Calculated properties

Within r2SCAN, Zr4C3Bi (P6_3/mmc, No. 194) is found to have a mean surface energy of the equilibrium shape of 1.30 J/m², a share of the equilibrium shape on its main form of face of 47 %, a flatness of the equilibrium shape of 1.921, an elongation of the equilibrium shape of 1 and a formation energy of a 5 nm particle of -0.702 eV per atom.
Within r2SCAN, YHf2B6 (P6/mmm, No. 191) (face: (1 0 3)) is found to have a mean surface energy of the equilibrium shape of 2.798 J/m², a flatness of the equilibrium shape of 1.09, an elongation of the equilibrium shape of 1, a sphericity of the equilibrium shape of 0.95 and a formation energy of a 5 nm particle of -0.704 eV per atom.